compound & case & theory & shortest In-O bond distance [Å] & longest In–O bond [Å] & d(In–N_ads) [Å] \\
\hline
bare (111) slab of bixbyite-phase In2O3 & surface In atom (bonded to 5 O, and to N of the adsorbate; 0.9 Å below the adsorbate-free surface's top heavy atom) beside intact adsorbed aniline, 0.56 nm⁻² coverage & r2SCAN+rVV10 & 2.15 & 2.18 & 2.43 \\